Calculated properties

According to PBEsol ΔSCF on r2SCAN+rVV10 geometries, a C atom (bonded to 2 H, N and C) of intact adsorbed HNEtMe on surface-hydroxylated m-HfO2(-111) (2.3 OH_t and 2.3 OH_br per nm²) (coverage 0.76 per nm²) (remark: its lab check passed, but had no case like this) has an EB(C 1s) (adsorbate-free surface E_vac = 0, calibrated to one experimental line) of 290.84 eV. According to PBEsol ΔSCF on r2SCAN+rVV10 geometries, a C atom (bonded to 3 H and C; C-C 1.51 Å) of intact adsorbed GaEt3 on pristine β-Si3N4(0001) (coverage 0.67 per nm²) (remark: its lab check passed, but had no case like this; the surface is metastable, as it has a lower form; partly dissociated, with a bond stretched by over 18%; at best metastable, as a reacted form is lower) has an EB(C 1s) (adsorbate-free surface E_vac = 0, calibrated to one experimental line) of 291.17 eV.